Calculated properties

When the (001) face of body-centered tetragonal In (6.8 Å thin film) is calculated with DFT-PBEsol, the ⟨d_NN⟩ is 3.253 Å and the geometric slab thickness excluding atomic radii is 4.435 Å.

When the (100) face of TiTa2Nb2N5 (C2/m, #12) (13.9 Å thin film) is calculated with DFT-PBEsol, the ⟨d_NN⟩ is 2.092 Å, the geometric slab thickness excluding atomic radii is 13.11 Å and the shortest interatomic distance d_min is 1.990 Å.

When the (100) face of TiVO4 (Cmmm, #65) (6.4 Å thin film) is calculated with DFT-PBEsol, the ⟨d_NN⟩ is 1.818 Å, the geometric slab thickness excluding atomic radii is 6.046 Å and the shortest interatomic distance d_min is 1.726 Å.

When the (11-20) face of Re3N (P-6m2, #187) (8.4 Å thin film) is calculated with DFT-PBEsol, the ⟨d_NN⟩ is 2.192 Å, the geometric slab thickness excluding atomic radii is 6.966 Å and the shortest interatomic distance d_min is 1.966 Å.

We ran DFT-PBE on the (010) face of Pt2Mo-type VNi2 (7.1 Å thin film) and found that its ⟨d_NN⟩ is 2.480 Å, its geometric slab thickness excluding atomic radii is 5.343 Å and its shortest interatomic distance d_min is 2.451 Å.

We ran DFT-PBEsol on the (110) surface of B2 WMo (Pm-3m) (8.9 Å film) and found that its ⟨d_NN⟩ is 2.657 Å, its geometric slab thickness excluding atomic radii is 6.573 Å and its shortest interatomic distance d_min is 2.641 Å.

We ran DFT-PBE on the (11-20) surface of TlVC2 (R3m) (7.0 Å film) and found that its ⟨d_NN⟩ is 1.876 Å, its geometric slab thickness excluding atomic radii is 6.741 Å and its shortest interatomic distance d_min is 1.334 Å.

We ran DFT-PBEsol on the (110) surface of MnCoPdNi (Pmm2) (4.2 Å film) and found that its ⟨d_NN⟩ is 2.409 Å, its geometric slab thickness excluding atomic radii is 2.229 Å and its shortest interatomic distance d_min is 2.323 Å.

When the (110) surface of CoNiSi2 (Pmm2) (4.3 Å film) is calculated with DFT-PBEsol, the ⟨d_NN⟩ is 2.287 Å, the geometric slab thickness excluding atomic radii is 2.328 Å and the shortest interatomic distance d_min is 2.245 Å.

When the (001) face of MnP-type NiSi (14.0 Å thin film) is calculated with DFT-PBE, the ⟨d_NN⟩ is 2.283 Å, the geometric slab thickness excluding atomic radii is 12.63 Å and the shortest interatomic distance d_min is 2.257 Å.

We ran DFT-PBEsol on the (110) face of Ir4ZnAlB4 (C2/m, #12) (5.7 Å thin film) and found that its ⟨d_NN⟩ is 2.135 Å, its geometric slab thickness excluding atomic radii is 5.026 Å and its shortest interatomic distance d_min is 1.974 Å.

When the (0001) face of EuCd2As2 (P-3m1, #164) (14.2 Å thin film) is calculated with DFT-PBEsol, the ⟨d_NN⟩ is 2.735 Å, the geometric slab thickness excluding atomic radii is 11.77 Å and the shortest interatomic distance d_min is 2.610 Å.